First-principles data

DFT-r2SCAN run on Hg2Sc4N3 (P-3m1, trigonal) finished: magnetic moment = 0.00 μB per atom
DFT-r2SCAN run on WNi6Sn (P-3m1) finished: magnetic moment = 0.00 μB per atom
rev-vdW-DF2 run on Ta6PdSbSe (P4mm) finished: magnetic moment = 0.00 μB per atom
DFT-r2SCAN run on MgZn2BeO4 (I-42m, tetragonal) finished: magnetic moment = 0.00 μB per atom
DFT-r2SCAN run on Pd4Be3P (I4/mmm) finished: magnetic moment = 0.00 μB per atom
DFT-r2SCAN run on YHf2WRe5 (Cmcm, orthorhombic) finished: magnetic moment = 0.00 μB per atom
DFT-HSE06 run on Y3NbO7 (C2221, orthorhombic) finished: magnetic moment = 0.00 μB per atom
DFT-r2SCAN run on LuScPd (I41/amd, tetragonal) finished: magnetic moment = 0.00 μB per atom